DFT results

formula & system & method & remark & removal energy (at the easiest site found, with any ligands taken from the surface) [eV] \\
\hline
Si0.5Ge0.5(100)-(2×1), with one H on each dimer atom, after replacing 4.9 H per nm² by I & removal of one surface atom as GeI(g), 1.23 nm² cell & RPBE//r²SCAN+rVV10 & not checked against measurements; an upper bound; one random arrangement of the alloy & 3.24 \\
H/Si(100), coverage 1.7 H nm⁻², adsorbed on the clean p(2×2) buckled-dimer reconstruction & removal of one surface atom as SiH2(g), surface area of 1.18 nm² per cell & rev-vdW-DF2//r²SCAN+rVV10 & not checked against measurements; an upper bound & 5.81 \\